{"formula": "clean rhodium (111) surface", "case": "ordered monolayer of the alkyne C8H6 (R-C≡CH → RCC* + ½ H2, R = phenyl), Γ = 4.6 molecules nm⁻², 2/cell", "xc": "optB88-vdW on rev-vdW-DF2 geometries", "remark": "not checked against measurements; noisy by about 0.05 eV", "bare-surface work function Φ_0 [eV]": 5.47}
{"formula": "hydroxylated (101) face of α-cristobalite SiO2 with 4.9 OH nm⁻² present as single silanols", "case": "band of the antisymmetric C-H stretch of CH3 bonded to N (the higher in wavenumber of 2 such; 6 modes per cell) at the reacting site after the step Hf-O-H* + Zr(NMe2)4 → Hf-O-Zr(NMe2)3* + HNMe2 (earlier: HfCl4 binds at O-H and loses Cl as HCl, then H2O replaces the grafted group's Cl with OH, releasing HCl (three times)), 1.6 nm² per periodic cell", "xc": "r2SCAN+rVV10", "remark": "the product may have lower forms", "average length of the bonds undergoing the stretching vibration [Å]": 1.095, "longitudinal interatomic force constant (Cartesian IFC) of the bond [eV/Å²]": 29.1}
{"formula": "bare silicon (001) wafer surface, 2×1 reconstructed", "case": "reaction PH3(g) → PH2* + H* (dissociative adsorption) at neighbouring atoms of two dimers in one row (bare Ge and bare Ge), in-plane supercell area 2.36 nm²", "xc": "transition-state theory on RPBE//r2SCAN+rVV10", "remark": "r2SCAN+rVV10 missed its lab check on barriers; a state with two lone dangling bonds may have a lower, spin-polarized form", "log rate (base 10, s⁻¹ per free site) with the gas at 1 Torr as the initial state, at 400 °C": 0.5, "log rate (base 10, s⁻¹ per free site) with the gas at 1 Torr as the initial state, at 600 °C": 0.9, "log rate (base 10, s⁻¹ per free site) with the gas at 1 Torr as the initial state, at 800 °C": 1.3, "log rate (base 10, s⁻¹ per free site) with the gas at 1 Torr as the initial state, at 1000 °C": 1.5}
{"formula": "NbC", "sg": "No. 225", "case": "vacancy-mediated Sc diffusion, Nb-site substitutional–vacancy pair, vacancy also on the Nb site", "xc": "PBEsol on r2SCAN geometries", "remark": "not checked against measurements; the ideal crystal is unstable in this method; activation energies built on it missed their lab check", "E_m (3D) [eV]": 5.41, "highest saddle-point energy for solute jumps, relative to the most stable solute–vacancy pair [eV]": 4.56}
{"formula": "ZrSi2", "sg": "No. 63", "case": "Ga_Si center, lowest-energy inequivalent site, rich limits bounded by the elemental phases or spontaneous vacancy formation, competing compounds not considered", "xc": "PBEsol on r2SCAN geometries", "remark": "not checked against measurements", "defect formation energy of dissolved Ga, Zr-rich chemical potentials, bulk Ga reference [eV]": -1.16, "defect formation energy of dissolved Ga, Si-rich chemical potentials, bulk Ga reference [eV]": -0.02}
{"formula": "hydroxylated MgO(111), with 13.1 bridging OH per nm², after replacing 1.1 OH per nm² by F", "case": "reaction OH(surface) + HF(g) → F(surface) + H2O(g), 0.92 nm² cell", "xc": "rev-vdW-DF2//r2SCAN+rVV10", "remark": "not checked against measurements", "ΔE_r averaged over coverage from 0 to this value [eV]": -0.91}
{"formula": "Ga–O bond-breaking reaction of Ga(OH)2(H2O)-OGa(OH)2(H2O) (Ga2O3 cluster model) in water with NH2OH as the O-nucleophile", "case": "microsolvated by 3 extra waters, 1 mol/L etchant, metal binds the entering ligand first", "xc": "LC-ωPBE-D3(BJ)/SMD//B3LYP-D4", "remark": "this method missed its lab check; the change with temperature is unreliable; the metal has fewer neighbors than in many solids, so may react far more easily than its film; the metal may hold too few waters; ωB97M-V's barriers on metals are below measured ones; forms with a further bridge, which can be much lower, were left out", "per-bond log10 TST rate (rate in s⁻¹) for 1 M etchant at T = 80 °C": 8.4}
{"formula": "C54 TiSi2(001)/TiN(111) (N-terminated) coincidence interface with As at a substitutional Si site", "case": "in place of Si, 2.2 Å from the interface plane, 1.38 nm² per solute atom, 7:19 surface-cell supercell match, 4.2° in-plane twist, strain of -3.1% and -3.6% applied to TiN, a < b < c", "xc": "r²SCAN", "remark": "not checked against measurements; an idealized interface, with no sites tried inside the TiN; the solute relaxes over 1 Å off that site", "energy change on moving the solute from a substitutional site in bulk TiSi2 to the segregation site [eV]": 0.12}
{"formula": "HfO2/SiO2/Si0.5Ge0.5(001) (channel strained to Si)", "case": "mean line of the regular O atoms inside the amorphous HfO2 in a stack", "xc": "r2SCAN ΔSCF on HSE06 geometries", "remark": "one small model of the interface; the alloy is an ordered stand-in; includes this model's interface dipole", "ΔE_B(O 1s) relative to the average inside the amorphous SiO2 on the upper channel face [eV]": -1.46}
{"formula": "amorphous In-Ga mixed oxide with a molar In-to-Ga ratio of 2:1", "case": "Ga atom (bonded to 5 O; 3.78 Å from the defect) at interstitial H (charge -1; as H on metal; nearest metals In at 1.8 Å, In at 1.9 Å, In at 2.9 Å, In at 3.0 Å and Ga at 3.7 Å)", "xc": "r²SCAN", "remark": "not checked against measurements; a learned potential made the glass; usually not the lowest form at this charge; without the cell's charged background, about 0.2 eV higher per unit of positive charge; with the core hole its sign may differ", "initial-state contribution to the Ga 1s binding energy shift from the average over Ga atoms in the defect-free film [eV]": 0.10, "initial-state Ga 1s core-level binding energy shift relative to the same atom in the defect-free structure [eV]": -0.16}
{"formula": "Y2O3(111) (bixbyite, Ia-3, fluorinated surface, 3.1 F/nm²)", "case": "reaction Y* + 3 F* + 2 HI(g) → Y vacancy + YFI2(g) + 2 HF(g) at a top Y atom (originally bonded to 3 O and 3 F), 1.94 nm² slab cell", "xc": "ωB97M-V//r2SCAN+rVV10", "remark": "r2SCAN+rVV10 missed its lab check on which materials etch", "overall reaction energy per atom removed [eV]": 9.13}
{"formula": "BAs", "sg": "No. 216", "case": "pulled along [100] under a steady isostatic pressure of 4 GPa, otherwise free to deform, stress and strain zeroed after pressurization", "xc": "GGA-PBEsol", "true stress σ at a tensile strain of 30% [GPa]": 55.6, "true stress σ at a tensile strain of 32.5% [GPa]": 55.5, "true stress σ at a tensile strain of 35% [GPa]": 53.9}
{"formula": "monoclinic ZrO2", "sg": "No. 14", "case": "Ge_Zr–Ga_Zr, charge 0, spin 1/2, about C1 symmetry, nucleus: Zr with 7 O at 2.04 to 2.37 Å, 4.83 Å from the atom with the most spin", "xc": "PBEsol on HSE06 geometries", "remark": "a lower, rearranged state exists; the isotropic part lacks core polarization", "⁹¹Zr dipolar hyperfine term T (A∥ = a_iso + 2T) [MHz]": -0.38}
{"formula": "W(110)/monoclinic HfO2(010)/W(110) with an excess of 5.6 O atoms nm⁻²", "case": "O atom (bonded to 1 W at 2.10 Å and 2 Hf at 2.13 to 2.17 Å; 2.5 Å from the defect's centre; 2.2 Å into the monoclinic HfO2(010) from the electrode's outer plane) at an O vacancy (3.9 Å into the monoclinic HfO2(010) from the electrode's outer plane) in a stack", "xc": "LAK ΔSCF on r2SCAN geometries", "remark": "atoms' shifts narrowly missed their lab check; one small model of the interface; includes a wider rearrangement of the stack", "XPS binding-energy shift of O 1s from the same atom's defect-free value [eV]": -0.86}
{"formula": "Al(C2H5)3* → Al(C2H5)2* + C2H5* on CH2CHCH2-precovered (2.9 nm⁻²) Al/Ir-terminated IrAl(110)", "case": "slab cell with a surface area of 1.02 nm²", "xc": "harmonic transition-state theory on RPBE//rev-vdW-DF2", "remark": "the barrier may be too high, as the path starts above the reactants' lowest state; the layer rearranges into a higher form than its reference, and a lower one may exist; no saddle was found on the path; may be too fast, as any rise to the separated fragments isn't counted", "base-10 logarithm of the reaction probability per incident gas molecule at 300 °C, if not blocked by the layer": -30.3}
{"formula": "clean, distorted cubic TaN(100) surface", "case": "surface Ta atom (bonded to 5 N, and to N of the adsorbate; 0.3 Å below the adsorbate-free surface's top heavy atom; Ta-N 2.21 to 2.48 Å, Ta-adsorbate N 1.99 Å; one of 2 alike) beside reacted W(NtBu)2(NMe2)2 (split into C10H24N3W (on N and Ta) and C2H6N (on Ta)), surface coverage 0.65 nm⁻²", "xc": "RPBE ΔSCF on r2SCAN+rVV10 geometries", "remark": "its lab check passed, but had no case like this; the thin slab distorts; the surface is metastable, as it has a lower form; the slab is probably too thin, so it may be 0.4 eV off; other products may be lower", "tantalum 4f7/2 core-electron binding energy shift (ΔCEBE) from the same level in the substrate [eV]": 0.04}
{"formula": "H-covered Ru(0001) (θ = 1 ML, fcc sites)", "case": "Al atom (bonded to H and 2 C, and to 2 Ru of the surface) of intact adsorbed AlHMe2, surface coverage 0.99 nm⁻²", "xc": "r2SCAN on r2SCAN+rVV10 geometries", "remark": "a bond of the surface opens", "atoms-in-molecules (AIM) charge on Al in the ground state [e]": 2.21, "Al Bader charge (core-hole state, incl. hole charge) [e]": 1.83, "ΔN_Bader of the adsorbate (core-hole state minus ground state, overestimates charge transfer)": 0.98}
{"formula": "bare Si(001)-(2×1) surface, biaxial strain −3.0%", "case": "reaction Pb (adatom) + Si (top layer) → Pb (top layer) + Si (adatom) (incorporation of an adatom), in-plane supercell area 2.22 nm²", "xc": "HSE06-D3(BJ)//r2SCAN+rVV10", "remark": "not checked against measurements", "incorporation energy, with negative values meaning that incorporation is favored [eV]": 0.41}
{"formula": "silver interstitial near the heterointerface of an amorphous HfO2 film on amorphous InGaZn4O7", "case": "on the amorphous InGaZn4O7 side of interface 2 at 3.7 Å, 4 O neighbours in the +5 state and 3 O + 3 Zn in the +1 state", "xc": "HSE", "remark": "one site in one model", "net spin magnetic moment in charge state +1 [μB]": 0.00, "minimum bond length at the Ag atom (Ag–O bond), charge state +1 [Å]": 2.272, "IAO atomic charge of Ag for the defect in charge state +1 [e]": 0.64}
{"formula": "ZnEt2 adsorbed on Ge(100)-(2×1), with one SH and one H on each dimer, and every SH on the same side of the row", "case": "coverage 0.78 per nm², reacted: split into ZnC2H6S (with SH from the surface, unbound) and C2H5 (on Ge), 1 Zn-C bond opened", "xc": "ωB97M-V//r2SCAN+rVV10", "remark": "not checked against measurements; other products may be lower", "energy of reactive adsorption from the gas phase, negative for exothermic adsorption [eV]": -1.20}
{"formula": "pristine GaN (10-10) facet", "case": "Ti atom (bonded to 4 N, and to N of the surface) of intact adsorbed Ti(NMe2)4, surface coverage 1.01 nm⁻²", "xc": "HSE06 ΔSCF on r2SCAN+rVV10 geometries", "remark": "its lab check passed, but had no case like this; partly dissociated, with a bond stretched by over 18%; its calibration, in a metal, may not carry over; less sure, as electrons probably drifted into a level that the hole pulls down; less sure for a transition metal in a compound", "E_B(Ti 2p3/2) (adsorbate-free surface E_vac = 0, calibrated to one experimental line) [eV]": 461.55}
{"formula": "zinc-blende GaSb", "sg": "F-43m", "case": "Sr on Ga's site, with the pure elements as reservoirs", "xc": "HSE", "remark": "an unsure finite-size correction; not checked against measurements", "formation energy ΔE_f with the Fermi level at the center of the bandgap [eV]": 0.97, "energetically most favorable charge state, Fermi level halfway between VBM and CBM [e]": -1, "formation energy at the VBM for charge state 0 [eV]": 1.28, "formation energy at the VBM for charge state -1 [eV]": 1.41}
{"formula": "wurtzite Al0.86Sc0.14N(0001) thin-film capacitor with its top and bottom Ni(111) electrodes shorted together", "case": "8 cation layers thick, ordered alloy with minority cations in zigzag chains, fcc Ni strained to match the film, abrupt interfaces, single domain", "xc": "r2SCAN+rVV10", "remark": "not checked against measurements", "P_⊥ (E = 0, mid-film structure, vs. layered hexagonal) [μC cm⁻²]": 124.0, "electric displacement D at the film center [μC cm⁻²]": 124.7, "out-of-plane strain at the film center relative to bulk with the same in-plane lattice parameters [%]": 0.1, "mean bulk cation–anion polar displacement along the out-of-plane direction [Å]": 0.56}
{"formula": "GaAs", "case": "Ni_i center, q = 0", "xc": "r²SCAN", "remark": "such values missed their lab check, which had only other elements; one k-point can split like atoms by about 0.3 eV", "Ga 2p binding-energy shift from the defect-free crystal in the initial-state approximation (average of 3 atoms 2.4 Å from the defect center) [eV]": -0.16, "Ga 2p binding-energy shift from the defect-free crystal in the initial-state approximation (average of 3 atoms 3.6 Å from the defect center) [eV]": -0.05, "initial-state ΔBE(Ga 2p) vs. defect-free crystal (single atom at r = 3.8 Å from defect center) [eV]": 0.02, "Ga 2p binding-energy shift from the defect-free crystal in the initial-state approximation (average of 3 atoms 4.7 Å from the defect center) [eV]": 0.07}
{"formula": "aqueous cleavage of the Si-O bond of Si((CH2)3NH2)(OH)2-OSiH3 (a cluster model of a low-k film or a silane's monolayer) by water (helped by H3PO4)", "case": "3 additional explicit water molecules, 1 M etchant, associative mechanism", "xc": "ωB97M-V/SMD//B3LYP-D4", "remark": "this method missed its lab check", "relative electronic energy of the pre-reactive complex (separated reactants set to zero) [kJ/mol]": -99.2, "ΔE_elec of TS1 (Si–O formation, H transfer) vs. separated reactants [kJ/mol]": -41.0, "electronic energy ΔE of the addition intermediate referenced to the free reactants [kJ/mol]": -41.1, "electronic energy of TS2 (Si-O bond cleavage and H transfer) relative to the separated reactants [kJ/mol]": -34.5, "product complex (PC) electronic energy relative to infinitely separated reactants [kJ/mol]": -91.6}
{"formula": "O-deficient site (V_O) with added H close to the a-La2O3/a-HfO2 interface", "case": "depth in a-HfO2 = 0.5 Å, relative to interface 1", "xc": "TASK", "remark": "one site in one model; the passivant doesn't stay bonded at the defect; includes a wider rearrangement of the stack; the same calculation in HSE06 missed its lab check", "E(+3/+1) − E_V, with E_V of amorphous La2O3 [eV]": 1.57}
{"formula": "wurtzite BeO", "sg": "No. 186", "case": "Li_Be–F_O, ground-state configuration in each charge state", "xc": "HSE", "remark": "the pair may not be bound; not checked against measurements", "(0/2-) CTL above the VBM [eV]": 8.57, "pressure derivative of the (0/-2) level position above the valence-band maximum [meV/GPa]": 30, "rate of change with pressure of E_C − E_T for the (0/-2) level [meV/GPa]": 20}
{"formula": "Si", "sg": "No. 227", "case": "interstitial manganese atom at a 90° Shockley partial dislocation, Burgers vector 1/6⟨112⟩, line along ⟨110⟩, glide plane (111), core structure: glide set, with the double-period reconstruction, one defect per 15.4 Å of line", "xc": "HSE06 on r2SCAN geometries", "remark": "not checked against measurements", "ground-state charge of the core-segregated defect with E_F at the middle of the band gap [e]": 1, "thermodynamically stable defect charge state in bulk, midgap Fermi level [e]": 1, "ε(+2/+1) − E_VBM,bulk at the core [eV]": 0.43, "bulk defect level (+2/+1) above E_v [eV]": 0.40, "bulk defect level (+1/0) above E_v [eV]": 0.99}
{"formula": "gaseous BClBr", "case": "name: bromochloroboron", "xc": "G0W0@ωB97X-D3(BJ)//ωB97X-D3(BJ)", "remark": "not checked against measurements", "binding energy of occupied level 7, counted from the highest, with levels of like energy grouped [eV]": 14.8, "binding energy of occupied level 8, counted from the highest, with levels of like energy grouped [eV]": 16.9, "binding energy of occupied level 9, counted from the highest, with levels of like energy grouped [eV]": 17.3, "binding energy of occupied level 10, counted from the highest, with levels of like energy grouped [eV]": 25.0, "binding energy of occupied level 11, counted from the highest, with levels of like energy grouped [eV]": 26.6}
{"formula": "amorphous In-Zn oxide (In:Zn = 1:1)", "case": "Zn atom (bonded to 5 O; to 4 O without the defect; 3.02 Å from the defect) at an O vacancy (charge +2; the missing O was bonded to 2 In and 2 Zn; nearest metals In at 2.2 Å, Zn at 2.3 Å, Zn at 2.5 Å, In at 2.7 Å and Zn at 2.9 Å)", "xc": "LAK on r2SCAN geometries", "remark": "such values missed their lab check; a learned potential made the glass; includes a lasting rearrangement of the glass", "QCC C_Q for Zn-67 [MHz]": -20.4}
{"formula": "ZnO", "case": "Ni_i center, defect conc. 1E20/cm3, q = +2, 2 unpaired e⁻, directional avg., excl. free-carrier scattering", "xc": "HSE06 (partly with r2SCAN force constants) + T-matrix and Boltzmann transport", "remark": "the same calculation in r2SCAN missed its lab check on dopants that give free carriers; the defect's scattering is probably a little low; leaves out scattering by the defect's spin or reorientation", "phonon heat conductivity at a temperature of 200 K [W/mK]": 49.7, "phonon heat conductivity at a temperature of 400 K [W/mK]": 25.3, "phonon heat conductivity at a temperature of 600 K [W/mK]": 16.9}
{"formula": "InGaZnO4 (R3m) with Nb on 6.25% of the In sites (7.7×10²⁰ cm⁻³)", "case": "crystal with Ga and Zn in separate layers, periodic array of neutral dopants, at the undoped r2SCAN lattice, site symmetry 3m, no spin-orbit coupling", "xc": "LAK on r2SCAN geometries", "remark": "not checked against measurements; another form is close in energy, and other methods may prefer it", "total magnetization per dopant atom [μB]": 0.97, "Nb local moment [μB]": 0.78, "magnetic moment on the nearest neighbors of Nb [μB]": 0.00}